crystal & symmetry & case & theory & remark & result \\
\hline
marcasite iron ditelluride & Pnnm & neutral V_Te defect, Te-rich conditions & r2SCAN meta-GGA & - & defect formation energy 2.56 eV \\
AlZnSbTe & R3m & V_Al defect & r2SCAN+rVV10 with HSE06 band edges & further charges may be stable & emission width at 300 K (hole capture at charge -3) 0.23 eV \\
hexagonal lanthana & - & (V_La + H_i) complex & PBE0 & the host may rearrange around v_La–H_i(0) & transition level above valence band (0/-2) 1.82 eV \\
wolframite-type magnesium molybdate & P2/c & Li_Mg defect & r2SCAN with HSE06 band edges & - & transition level above valence band (0/-1) 0.96 eV; transition level below conduction band (0/-1) 2.98 eV \\
orthorhombic CaGe2O5 & - & (100)-oriented surface, terminated by 2 O, with Ca beneath, from the bulk band edges & r2SCAN meta-GGA & - & electron affinity 3.57 eV \\
ZrSc4O & C2/c & (100)-oriented surface, terminated by half a layer of Sc, with O beneath and, on the other side, terminated by half a layer of Sc, with Sc and Zr beneath & r2SCAN meta-GGA & - & mean surface energy 1.41 J/m²; mean tensile surface stress averaged over directions 0.4 N/m \\
PtAg2F6 & R-3 & (0001)-oriented surface, terminated by 3 F, with Ag beneath & r2SCAN+rVV10 & - & outer atoms move out from slab middle (F) 0.01 Å \\
beta-niobium subcarbide & P-31m & (10-10)-oriented surface, terminated by half a layer of Nb2C, with Nb2C beneath & r2SCAN meta-GGA & - & surface energy 3.10 J/m2 \\
Sr2CuGaO3S & P4/nmm & Li on Sr's site, site 2c at 0.25 0.25 0.18, in the growth that favours it most & r2SCAN with HSE06 band edges & - & formation energy with Fermi level in mid gap 0.74 eV \\
Co2BaGe2 & I4/mmm & neutral V_Ba defect, Ba-rich conditions & r2SCAN meta-GGA & - & unrelaxed formation energy 3.74 eV; change of net moment 0.0 μB \\
GaP0.255As0.745 & F-43m & random alloy & r2SCAN meta-GGA & - & volume 22.1 Å³/atom \\
lanthanum oxytelluride & I4/mmm & Mg_La defect & DD-RSH-CAM & - & transition level above valence band (0/-1) 0.02 eV; transition level below conduction band (0/-1) 3.04 eV \\
L11 PtAg & R-3m & (01-12) surface, ending in PtAg over PtAg & r2SCAN meta-GGA & - & outer atoms move out from slab middle (Ag) 0.24 Å; outer atoms move out from slab middle (Pt) -0.13 Å \\
ZrSc2O & P63/mmc & (10-11)-oriented surface, Sc-terminated, with O beneath & r2SCAN meta-GGA & - & work function 3.49 eV \\
V4SiSe4S4 & F-43m & (100) surface, ending in 2 Se over 2 S, from the bulk band edges & r2SCAN meta-GGA & - & ionization energy 5.31 eV \\
chalcopyrite silver gallium telluride & - & N_Te defect & r2SCAN+rVV10 with HSE06 band edges & - & transition level above valence band (0/-1) 0.03 eV \\